HSE06 predicts that the (010) surface of Al3PAsSb (Imm2) (4.1 Å film) has a theoretical band gap of 2.1 eV.
PBEsol predicts that ZrSb (P213, cubic) has a theoretical band gap of 0.0 eV.
HSE06 gives the Al6As5P (10-10) surface (P31m, trigonal) (12.0 Å thick film) a theoretical band gap of 2.3 eV.
HSE06@PBE gives NaLiTa2O6 (R3) a theoretical band gap of 6.5 eV.
HSEsol gives Zn5S3Se2 (C2, monoclinic) a theoretical band gap of 2.9 eV.
PBEsol gives the Al3P2As (11-20) surface (P3m1, trigonal) (5.9 Å thick film) a theoretical band gap of 0.3 eV.
HSE06@PBE predicts that the zinc-blende indium phosphide (110) surface (F-43m, cubic) (10.5 Å thick film) has a theoretical band gap of 1.7 eV. When bulk InP (cubic (-43m), F-43m) is measured, the band gap is 1.35 eV.
HSE06@PBE predicts that the (100) surface of HfZrO4 (I-4m2) (4.0 Å film) has a theoretical band gap of 6.3 eV.